Simulation summary

Task: estimate the DFT-PBEsol result for AuZr (P4/mmm).
Answer: density of electronic states g(E) within roughly 0.2 eV on either side of the Fermi level 1.057 states/eV per atom, average v_F 5.352 10⁵ m/s, Drude ħω_p (rms average over x, y and z) 7.121 eV, intraband plasma energy for polarisation parallel to the basal plane 7.456 eV, unscreened plasma frequency along c 6.399 eV and product of resistivity and electron mean free path, averaged over directions 6.136 10⁻¹⁶ Ω m²

Task: estimate the DFT-PBEsol result for In2AuPd (P4/mmm).
Answer: density of electronic states g(E) within roughly 0.2 eV on either side of the Fermi level 0.267 states/eV per atom and average v_F 10.41 10⁵ m/s

Task: estimate the DFT-HSE06 result for Ga2Hf (Cmcm).
Answer: density of electronic states g(E) within roughly 0.2 eV on either side of the Fermi level 0.438 states/eV per atom

Q: What does optB88-vdW give for Ta3CN2 (Amm2)?
A: The density of electronic states g(E) within roughly 0.2 eV on either side of the Fermi level is 0.224 states/eV per atom.

Q: What does DFT-PBEsol give for SbRh3 (Pm-3m) (+2.4% biaxial strain in the (001) plane)?
A: The density of electronic states g(E) within roughly 0.2 eV on either side of the Fermi level is 0.633 states/eV per atom, the average v_F is 3.161 10⁵ m/s, the E_strain is 16.95 meV atom⁻¹ and the average in-plane normal stress (+ tensile, − compressive) is 7.463 GPa.

Task: estimate the DFT-r2SCAN result for PtPdGe (P4/nmm) (on the lattice of PdNiGe).
Answer: density of electronic states g(E) within roughly 0.2 eV on either side of the Fermi level 0.131 states/eV per atom, Drude ħω_p (rms average over x, y and z) 3.696 eV, intraband plasma energy for polarisation parallel to the basal plane 3.947 eV, unscreened plasma frequency along c 3.134 eV, product of resistivity and electron mean free path, averaged over directions 26.50 10⁻¹⁶ Ω m² and (ρλ)_ab 21.87 10⁻¹⁶ Ω m²

Q: What does DFT-PBEsol give for NiAlP (P-6m2) (on the lattice of MgNiP)?
A: The density of electronic states g(E) within roughly 0.2 eV on either side of the Fermi level is 0.439 states/eV per atom, the average v_F is 7.239 10⁵ m/s and the max. atomic spin moment m_s is 0.000 Bohr magnetons.

Q: What does DFT (LDA) give for CdCaSi (P4/nmm)?
A: The density of electronic states g(E) within roughly 0.2 eV on either side of the Fermi level is 0.228 states/eV per atom.

Q: What does DFT-r2SCAN give for AlY2Si3 (Imm2)?
A: The density of electronic states g(E) within roughly 0.2 eV on either side of the Fermi level is 0.375 states/eV per atom, the Drude ħω_p (rms average over x, y and z) is 4.348 eV and the product of resistivity and electron mean free path, averaged over directions is 17.68 10⁻¹⁶ Ω m².

Q: What does DFT-r2SCAN give for Cu2NiMn (I4/mmm)?
A: The density of electronic states g(E) within roughly 0.2 eV on either side of the Fermi level is 0.377 states/eV per atom, the average v_F is 6.020 10⁵ m/s, the electron spin polarization in an energy window around E_F is -20.47 % and the max. atomic spin moment m_s is 3.832 Bohr magnetons.

Q: What does DFT-HSE06 give for ThCr2Si2-type Co2SrSi2 (I4/mmm) (+1% biaxial strain in the (001) plane)?
A: The density of electronic states g(E) within roughly 0.2 eV on either side of the Fermi level is 0.206 states/eV per atom, the E_strain is 2.245 meV atom⁻¹ and the average in-plane normal stress (+ tensile, − compressive) is 2.297 GPa.

Q: What does optB86b-vdW give for PdTa2 (I4/mmm)?
A: The density of electronic states g(E) within roughly 0.2 eV on either side of the Fermi level is 0.892 states/eV per atom and the average v_F is 3.999 10⁵ m/s.